DFT results

1. the gas-phase reaction Mn(SiH3)(CO)5 → Mn(SiH3)(CO)4 + CO: PBE0-D3(BJ) d(Mn-C) to the leaving ligand in the reactant 1.829 Å, total Wiberg-Mayer bond order to the leaving ligand 0.76, relaxed force constant of the breaking bond 277 N/m, Q$_{Bader}$(L), L = leaving ligand, reactant geometry -0.17 e, electronic dissociation energy with fragments kept at their geometries in the reactant 213 kJ mol⁻¹
2. gas-phase reaction Mn(MeCp)(CO)3 → Mn(MeCp)(CO)2 + CO: PBE0-D3(BJ) d(Mn-C) to the leaving ligand in the reactant 1.777 Å, total Wiberg-Mayer bond order to the leaving ligand 1.00, relaxed force constant of the breaking bond 333 N/m, Q$_{Bader}$(L), L = leaving ligand, reactant geometry -0.24 e, electronic dissociation energy with fragments kept at their geometries in the reactant 252 kJ mol⁻¹